{"compound": "Bi₂Sr₂S₅", "space_group": "C2/m", "method": "DFT (r2SCAN)", "cell volume per atom [A^3/atom]": 28.6}
{"compound": "GaS", "space_group": "Pnnm", "system": "-1% uniaxial strain along [100]", "method": "DFT-PBEsol", "energy relative to the unstrained structure [meV atom⁻¹]": -0.010, "stress along the uniaxial loading direction (positive for tension) [GPa]": 0.007}
{"compound": "Al4PAsSb2", "space_group": "R3m", "method": "PET-OMat-S+D3(BJ) (machine-learned potential)", "B0 [GPa]": 63}
{"compound": "Cu₃Ag₂Ge", "space_group": "R3̄m", "method": "r²SCAN+SOC", "density of states N(E) averaged over approximately EF ± 0.2 eV [states/eV per atom]": 0.298}